Calculated properties

We ran DFT-r2SCAN on sodium replacing aluminum (NaAl) in AlNTi2 MAX phase (sublattice concentration 1/8) and found that its N(E) within ~0.4 eV of E_F is 0.496 states/eV per atom.
We ran DFT (LDA) on AgBiNi3Pd3 (space group Amm2, orthorhombic) and found that its N(E) within ~0.4 eV of E_F is 1.153 states/eV per atom and its largest local magnetic moment (spin contribution) is 0.012 μ_B.
We ran DFT (LDA) on CoNiRh8 (space group P2/m, monoclinic) and found that its N(E) within ~0.4 eV of E_F is 1.409 states/eV per atom, its electron spin polarization in an energy window around E_F is -7.39 % and its largest local magnetic moment (spin contribution) is 1.612 μ_B.
We ran OFR2 on neutral indium on the iridium site (InIr) in In4Ir2Y5 (space group Pbam, orthorhombic) (44-atom supercell) and found that its N(E) within ~0.4 eV of E_F is 0.550 states/eV per atom.
When A15 Nb3Al (space group Pm-3n) is calculated with DFT-PBEsol, the N(E) within ~0.4 eV of E_F is 1.282 states/eV per atom.
When Ag4Sr (space group I4/mmm, tetragonal) is calculated with WC, the N(E) within ~0.4 eV of E_F is 0.347 states/eV per atom.
We ran optB88-vdW on arsenic replacing selenium (AsSe) (site 1 of 2) in Pt3S2Se2Te2 (space group P3m1, trigonal) (sublattice concentration 1/8) and found that its N(E) within ~0.4 eV of E_F is 0.270 states/eV per atom.
When zinc replacing tin (ZnSn) (site 4 of 4) in AgAu4Pd3Sn8 (space group P-3m1, trigonal) (sublattice concentration 1/24) is calculated with DFT-HSE06, the N(E) within ~0.4 eV of E_F is 0.307 states/eV per atom.
We ran DFT-r2SCAN on lutetium replacing strontium (Lu(Sr)) in layered perovskite O4Sr2V (sublattice concentration 1/10) and found that its N(E) within ~0.4 eV of E_F is 0.223 states/eV per atom, its electron spin polarization in an energy window around E_F is 95.99 %, its total magnetic moment per cell is 6 μ_B and its largest local magnetic moment (spin contribution) is 1.173 μ_B.
When CSeTiZr (space group P-6m2, hexagonal) is calculated with DFT-r2SCAN, the N(E) within ~0.4 eV of E_F is 0.283 states/eV per atom.
We ran HSE12s on VRh3 (space group Pm-3m) and found that its N(E) within ~0.4 eV of E_F is 0.423 states/eV per atom.
We ran optPBE-vdW on a neutral Ba interstitial in Ba2Sr3Ca4 (space group C2/m) (36-atom cell) and found that its N(E) within ~0.4 eV of E_F is 1.461 states/eV per atom.
We ran rev-vdW-DF2 on N3Ta2W (space group P31m, trigonal) (remark: doubtful: the cell's symmetry or starting geometry may have kept it from a lower structure) and found that its N(E) within ~0.4 eV of E_F is 0.522 states/eV per atom.
When a neutral vacancy on the selenium sublattice (VSe) in Bi2Sc3Se (space group C2/m, monoclinic) (36-atom supercell) is calculated with HISS, the N(E) within ~0.4 eV of E_F is 0.342 states/eV per atom.
We ran revTPSS on Sn4Se5 (space group I4/m) and found that its N(E) within ~0.4 eV of E_F is 0.457 states/eV per atom.
We ran DFT-PBEsol on a neutral vacancy on the nickel sublattice (VNi) in AuNiPt4 (space group P4/mmm, tetragonal) (24-atom supercell) and found that its N(E) within ~0.4 eV of E_F is 1.221 states/eV per atom, its electron spin polarization in an energy window around E_F is -1.65 %, its total magnetic moment per cell is 0.724 μ_B and its largest local magnetic moment (spin contribution) is 0.191 μ_B.
When a neutral Zr vacancy in ZrRh2Cu (space group P4/mmm) (32-atom cell) is calculated with r2SCAN+SOC, the N(E) within ~0.4 eV of E_F is 0.927 states/eV per atom.
We ran SG4 on Cu4HfIr (space group F-43m, cubic) and found that its N(E) within ~0.4 eV of E_F is 0.618 states/eV per atom.
We ran r2SCAN+D3(BJ) on tantalum ditelluride (TaTe2) (space group P-6m2, hexagonal) and found that its N(E) within ~0.4 eV of E_F is 0.689 states/eV per atom.
When substitutional tin (SnAg) (site 1 of 2) in 4H hexagonal silver (sublattice concentration 1/36) is calculated with r2SCAN+SOC (remark: doubtful), the N(E) within ~0.4 eV of E_F is 0.250 states/eV per atom.
We ran optB88-vdW on indium replacing titanium (InTi) (6-fold site) in NiTi2 (space group Fd-3m, cubic) (sublattice concentration 1/16) and found that its N(E) within ~0.4 eV of E_F is 1.425 states/eV per atom.
When neutral interstitial yttrium (Y(i)) in Pd4Si3Y2Zn (space group P-4m2, tetragonal) (30-atom supercell) is calculated with optPBE-vdW, the N(E) within ~0.4 eV of E_F is 0.450 states/eV per atom.
We ran DFT (LDA) on AsBiPd5 (space group P4/mmm, tetragonal) and found that its N(E) within ~0.4 eV of E_F is 0.517 states/eV per atom.
When Y7Pt2Se2 (space group Imm2) is calculated with HSE12, the N(E) within ~0.4 eV of E_F is 0.510 states/eV per atom.
We ran DFT-PBEsol on Li substituting for Cu (site 2 of 2) in Cu3SiTe4 (space group I-42m) (1 in 12) and found that its N(E) within ~0.4 eV of E_F is 0.429 states/eV per atom.
When magnesium replacing vanadium (Mg(V)) in L12 Ir3V (12.5% Mg doping) is calculated with DFT-PBEsol, the N(E) within ~0.4 eV of E_F is 0.629 states/eV per atom.
We ran DFT-PBEsol on gold replacing zinc (AuZn) in Rh4ScZnZr2 (space group R-3m, rhombohedral) (sublattice concentration 1/4) and found that its N(E) within ~0.4 eV of E_F is 0.545 states/eV per atom.
When aluminum replacing titanium (AlTi) (6-fold site) in C2SiTi3 (space group P63/mmc, hexagonal) (sublattice concentration 1/24) is calculated with DFT (LDA), the N(E) within ~0.4 eV of E_F is 0.304 states/eV per atom.
We ran optB86b-vdW on copper replacing nickel (CuNi) (next to 1 Ge, 3 Ni, 6 Ru and 4 Si) in Ge2Ni5Ru2Si2 (space group P3m1, trigonal) (sublattice concentration 1/15) and found that its N(E) within ~0.4 eV of E_F is 0.537 states/eV per atom.
When Au2Ga2NiPdPt2 (space group P4mm, tetragonal) is calculated with r2SCAN+rVV10, the N(E) within ~0.4 eV of E_F is 0.307 states/eV per atom.
We ran SG4 on a neutral interstitial nitrogen atom (N(i)) in MgZn2-type BaNa2 (36-atom supercell) and found that its N(E) within ~0.4 eV of E_F is 0.819 states/eV per atom.
When Pt7Rh4Ru (space group P-3m1, trigonal) is calculated with DFT-HSE06, the N(E) within ~0.4 eV of E_F is 1.109 states/eV per atom, the Voigt–Reuss–Hill shear modulus is 71.89 GPa, the VRH Young's modulus is 199.1 GPa, the c11 is 389.5 GPa, the c12 is 262.5 GPa and the c13 is 213.5 GPa.